Sc₄PdNi₂Cu (space group No. 166) | DFT-HSE06 | calculated VBM–CBM gap: 0.0 eV
SnTiSi₂O₇ (space group No. 5) | DFT-PBEsol | reciprocal of the direction-averaged inverse hole effective mass: 1.847 m_0 | polycrystalline shear modulus in the Voigt-Reuss-Hill approximation: 69.00 GPa | VRH-averaged elastic modulus E: 176.6 GPa | ν (Hill average): 0.280 | polycrystalline P-wave velocity: 7.247 km s⁻¹